DFT results

Compound & Symmetry & Method & Remark & Result & observed \\
\hline
rhombohedral KB$_2$BiO$_6$ & R$\bar{3}$ & optB88-vdW & - & Hill-averaged shear modulus G$_H$ 27.89 GPa; VRH-averaged elastic modulus E 71.59 GPa; elastic modulus C$_{11}$ 128.4 GPa; elastic modulus C$_{12}$ 33.78 GPa; elastic modulus C$_{13}$ 38.84 GPa & - \\
cubic KVN$_2$ (potassium vanadium nitride) & Fd$\bar{3}$m & SG4 & - & Hill-averaged shear modulus G$_H$ 31.65 GPa; VRH-averaged elastic modulus E 86.55 GPa; elastic modulus C$_{11}$ 132.3 GPa; elastic modulus C$_{12}$ 96.85 GPa; elastic modulus C$_{44}$ 46.60 GPa & - \\
tetragonal UPdAs$_2$ (uranium palladium arsenide) & P4/nmm & r2SCAN & doubtful & Hill-averaged shear modulus G$_H$ 43.97 GPa; VRH-averaged elastic modulus E 116.1 GPa; elastic modulus C$_{11}$ 185.2 GPa; elastic modulus C$_{12}$ 129.7 GPa; elastic modulus C$_{13}$ 57.26 GPa; elastic modulus C$_{33}$ 144.6 GPa & - \\
tetragonal Sc$_6$AlGaO (scandium aluminum gallium oxide) & P4/nmm & SevenNet-0 (machine-learned potential) & - & Hill-averaged shear modulus G$_H$ 32.00 GPa; VRH-averaged elastic modulus E 87.25 GPa; frequency of the highest optical mode at Γ in the computed cell 342.5 1/cm; E − E(F$\bar{4}$3m ordering) 0.472 meV atom⁻¹; Poisson's ratio (Hill) 0.363; polycrystalline P-wave velocity 6.253 km s⁻¹ & - \\
tetragonal MgNa$_2$SnS$_4$ (magnesium sodium tin sulfide) & I$\bar{4}$ & PET-OMat-S (machine-learned potential) & doubtful: it relaxed to a cell whose proportions differ from the given one's by over 8% & Hill-averaged shear modulus G$_H$ 9.13 GPa; VRH-averaged elastic modulus E 24.74 GPa; elastic modulus C$_{11}$ 51.49 GPa; elastic modulus C$_{12}$ 24.74 GPa; elastic modulus C$_{13}$ 27.14 GPa; elastic modulus C$_{33}$ 25.47 GPa & - \\
monoclinic Li$_3$POSe$_3$ & Cm & SevenNet-0 (machine-learned potential) & - & Hill-averaged shear modulus G$_H$ 9.72 GPa; VRH-averaged elastic modulus E 25.58 GPa; Poisson's ratio (Hill) 0.315; polycrystalline P-wave velocity 3.383 km s⁻¹; speed of sound (shear waves, polycrystal) 1.757 km s⁻¹; Debye temperature from elastic constants 215.4 K & - \\
monoclinic HgAgPS$_2$O$_2$ & C2 & MACE-MPA-0 (machine-learned potential) & - & Hill-averaged shear modulus G$_H$ 8.17 GPa; VRH-averaged elastic modulus E 22.06 GPa; Poisson's ratio (Hill) 0.351; polycrystalline P-wave velocity 2.661 km s⁻¹; speed of sound (shear waves, polycrystal) 1.276 km s⁻¹; Debye temperature from elastic constants 155.8 K & - \\
hexagonal intermetallic Ta$_4$Al$_{23}$ & P6$_3$/mmc & SevenNet-0 (machine-learned potential) & - & Hill-averaged shear modulus G$_H$ 27.01 GPa; VRH-averaged elastic modulus E 74.05 GPa; elastic modulus C$_{11}$ 133.1 GPa; elastic modulus C$_{12}$ 79.60 GPa; elastic modulus C$_{13}$ 70.46 GPa; elastic modulus C$_{33}$ 151.6 GPa & - \\
monoclinic LaHO$_2$ & P2$_1$/m & PBEsol & - & Hill-averaged shear modulus G$_H$ 39.17 GPa; VRH-averaged elastic modulus E 102.9 GPa; Poisson's ratio (Hill) 0.314; polycrystalline P-wave velocity 5.144 km s⁻¹; speed of sound (shear waves, polycrystal) 2.679 km s⁻¹ & - \\
rhombohedral VLi$_3$SSe$_3$ & R3m & r2SCAN & - & Hill-averaged shear modulus G$_H$ 5.31 GPa; VRH-averaged elastic modulus E 13.72 GPa; elastic modulus C$_{11}$ 17.08 GPa; elastic modulus C$_{12}$ 5.49 GPa; elastic modulus C$_{13}$ 9.52 GPa & - \\
Zn2Cd3S3Se2 & R3m & PET-OMat-S (machine-learned potential) & - & Hill-averaged shear modulus G$_H$ 19.86 GPa; VRH-averaged elastic modulus E 52.88 GPa; elastic modulus C$_{11}$ 78.63 GPa; elastic modulus C$_{12}$ 36.15 GPa; elastic modulus C$_{13}$ 35.32 GPa; elastic modulus C$_{33}$ 102.3 GPa & - \\
scheelite-type CaMoO4 & I41/a & vdW-DF-cx & - & Hill-averaged shear modulus G$_H$ 38.92 GPa; VRH-averaged elastic modulus E 100.8 GPa; elastic modulus C$_{11}$ 146.0 GPa; elastic modulus C$_{12}$ 65.72 GPa; elastic modulus C$_{13}$ 48.17 GPa & shear modulus 39.9 GPa (powellite, single crystal, 298 K, isotropic average), Young's modulus 103 GPa, C11 144.7 GPa (single crystal), C12 66.4 GPa (tetragonal, single crystal, 298 K), C13 46.6 GPa (tetragonal, single crystal, 298 K) \\
monoclinic MoWY$_2$Si$_2$C & Cm & PET-OMAD-S (machine-learned potential) & - & Hill-averaged shear modulus G$_H$ 66.28 GPa; VRH-averaged elastic modulus E 172.1 GPa; Poisson's ratio (Hill) 0.298; polycrystalline P-wave velocity 5.629 km s⁻¹; speed of sound (shear waves, polycrystal) 3.017 km s⁻¹; Debye temperature from elastic constants 389.1 K & - \\
FeNi3 & I4/mmm & SevenNet-l3i5 (machine-learned potential) & - & Hill-averaged shear modulus G$_H$ 72.48 GPa; VRH-averaged elastic modulus E 189.0 GPa; elastic modulus C$_{11}$ 211.2 GPa; elastic modulus C$_{12}$ 140.2 GPa; elastic modulus C$_{13}$ 129.9 GPa; elastic modulus C$_{33}$ 223.1 GPa & - \\
K4Na2PBi & P-6m2 & PBEsol & - & Hill-averaged shear modulus G$_H$ 9.37 GPa; VRH-averaged elastic modulus E 23.50 GPa; elastic modulus C$_{11}$ 30.70 GPa; elastic modulus C$_{12}$ 12.31 GPa; elastic modulus C$_{13}$ 7.25 GPa; elastic modulus C$_{33}$ 29.36 GPa & - \\
monoclinic Ca$_2$RuAg$_3$O$_6$ (calcium ruthenium silver oxide) & C2/m & MACE-MPA-0 (machine-learned potential) & - & Hill-averaged shear modulus G$_H$ 28.91 GPa; VRH-averaged elastic modulus E 77.92 GPa; Poisson's ratio (Hill) 0.348; polycrystalline P-wave velocity 4.780 km s⁻¹; speed of sound (shear waves, polycrystal) 2.310 km s⁻¹; Debye temperature from elastic constants 311.1 K & - \\
W4NiGaS8 & F-43m & GFN1-xTB (tight binding) & - & Hill-averaged shear modulus G$_H$ 29.76 GPa; VRH-averaged elastic modulus E 82.19 GPa; elastic modulus C$_{11}$ 147.1 GPa; elastic modulus C$_{12}$ 98.68 GPa; elastic modulus C$_{44}$ 34.17 GPa; Poisson's ratio (Hill) 0.381 & - \\
rhombohedral intermetallic Co$_2$PtCu$_2$ & R$\bar{3}$m & EAM (force field) & - & Hill-averaged shear modulus G$_H$ 46.66 GPa; VRH-averaged elastic modulus E 127.0 GPa; elastic modulus C$_{11}$ 231.5 GPa; elastic modulus C$_{12}$ 120.3 GPa; elastic modulus C$_{13}$ 101.0 GPa; elastic modulus C$_{33}$ 257.6 GPa & - \\
triclinic K$_2$Sb$_2$TeSe$_3$ & P1 & PET-OMat-S+D3(BJ) (machine-learned potential) & - & Hill-averaged shear modulus G$_H$ 7.53 GPa; VRH-averaged elastic modulus E 19.55 GPa; Poisson's ratio (Hill) 0.297; polycrystalline P-wave velocity 2.475 km s⁻¹; speed of sound (shear waves, polycrystal) 1.329 km s⁻¹; Debye temperature from elastic constants 137.2 K & - \\
Co5PdPt2 & R3m & SevenNet-l3i5 (machine-learned potential) & - & Hill-averaged shear modulus G$_H$ 55.91 GPa; VRH-averaged elastic modulus E 150.5 GPa; elastic modulus C$_{11}$ 345.4 GPa; elastic modulus C$_{12}$ 188.4 GPa; elastic modulus C$_{13}$ 89.11 GPa; elastic modulus C$_{33}$ 177.0 GPa & - \\
orthorhombic HfZr$_3$Mo$_2$Si$_4$ (hafnium zirconium molybdenum silicide) & Imma & PET-OMat-S (machine-learned potential) & - & Hill-averaged shear modulus G$_H$ 108.1 GPa; VRH-averaged elastic modulus E 264.4 GPa; frequency of the highest optical mode at Γ in the computed cell 442.1 1/cm; E − E(Amm2 ordering) 0.007 meV atom⁻¹; Poisson's ratio (Hill) 0.222; polycrystalline P-wave velocity 6.415 km s⁻¹ & - \\
trigonal MgHg$_2$SSe$_2$ & P$\bar{3}$m1 & PBEsol & - & Hill-averaged shear modulus G$_H$ 27.81 GPa; VRH-averaged elastic modulus E 74.09 GPa; Poisson's ratio (Hill) 0.332; polycrystalline P-wave velocity 3.753 km s⁻¹; speed of sound (shear waves, polycrystal) 1.882 km s⁻¹; Debye temperature from elastic constants 225.3 K & - \\
cubic PbCuTiH$_6$ (lead copper titanium hydride) & F$\bar{4}$3m & PET-OMat-S (machine-learned potential) & - & Hill-averaged shear modulus G$_H$ 22.43 GPa; VRH-averaged elastic modulus E 59.94 GPa; elastic modulus C$_{11}$ 82.90 GPa; elastic modulus C$_{12}$ 50.04 GPa; elastic modulus C$_{44}$ 27.63 GPa; Poisson's ratio (Hill) 0.336 & - \\
monoclinic Cu$_2$AgAsSO$_3$ & Cm & MACE-MPA-0 (machine-learned potential) & - & Hill-averaged shear modulus G$_H$ 20.27 GPa; VRH-averaged elastic modulus E 55.37 GPa; Poisson's ratio (Hill) 0.366; polycrystalline P-wave velocity 4.158 km s⁻¹; speed of sound (shear waves, polycrystal) 1.911 km s⁻¹; Debye temperature from elastic constants 262.4 K & - \\